Computed values

vacancy formed by removing one surface Al atom from Al-terminated C2/m Al8Mo3(100), ideal cleavage, energetically preferred termination, indexed in the cell with β = 101° by PBEsol (remark: not checked against measurements) => effective formation energy (against the bulk, stoichiometric crystal at 300 °C) 0.74 eV
Mo adatom on Mo/Si-terminated A15 Mo3Si(100), lowest-energy termination, no surface reconstruction by r2SCAN (remark: not checked against measurements) => effective formation energy (against the bulk, stoichiometric crystal at 300 °C) 1.36 eV
Al adatom on Al-terminated D023 Al3Zr(112), lowest-energy termination, no surface reconstruction by RPBE (remark: not checked against measurements) => effective formation energy (against the bulk, stoichiometric crystal at 300 °C) 0.49 eV
single Ti adatom on D022-Al3Ti(103) with Al termination, lowest-energy termination, no surface reconstruction by RPBE (remark: not checked against measurements; its lowest form is Ti on Al's site plus Al adatom; uses lower magnetic states in which it wasn't relaxed; this ideal face wouldn't be stable in equilibrium) => effective formation energy (against the bulk, stoichiometric crystal at 300 °C) 0.87 eV
atomic Si(ads) on the Si-terminated (110) plane of CrB-type LuSi, lowest-energy termination, no surface reconstruction by RPBE (remark: not checked against measurements; uses lower magnetic states in which it wasn't relaxed) => effective formation energy (against the bulk, stoichiometric crystal at 300 °C) 0.52 eV
atomic Al(ads) on the Al-terminated (111) plane of CsCl-type NiAl, lowest-energy termination, no surface reconstruction by RPBE (remark: not checked against measurements; this ideal face wouldn't be stable in equilibrium) => effective formation energy (against the bulk, stoichiometric crystal at 300 °C) 0.44 eV
Al vacancy on Al-terminated Cmmm Al2Ti(001), most stable ideal termination, axes chosen so that a < b by PBEsol (remark: not checked against measurements; this ideal face wouldn't be stable in equilibrium) => effective formation energy (against the bulk, stoichiometric crystal at 300 °C) 0.61 eV
aluminum vacancy at the aluminum/zirconium-terminated (110) face of Zr3Al in the L12 structure, lowest-energy termination, no surface reconstruction by RPBE (remark: not checked against measurements; this ideal face wouldn't be stable in equilibrium) => effective formation energy (against the bulk, stoichiometric crystal at 300 °C) 0.10 eV
scandium trialuminide [Pm-3m], Sc vacancy (V_Sc) by RPBE (remark: the same calculation in r2SCAN missed its lab check on diffusion in compounds) => effective formation energy (stoichiometric crystal at 300 °C) 1.08 eV
Cu adatom on Al-terminated θ-CuAl2(110), surface atoms repositioned to the most stable arrangement identified in the cell of the ideal termination by PBEsol (remark: not checked against measurements) => effective formation energy (against the bulk, stoichiometric crystal at 300 °C) 0.53 eV
Al2Ca [Fd-3m], interstitial Al by r2SCAN (remark: not checked against measurements) => effective formation energy (stoichiometric crystal at 300 °C) 3.02 eV
LuAl2 [Fd-3m], Al–vacancy pair on the Lu sublattice by RPBE (remark: the same calculation in r2SCAN missed its lab check on diffusion in compounds) => effective formation energy (stoichiometric crystal at 300 °C) 3.24 eV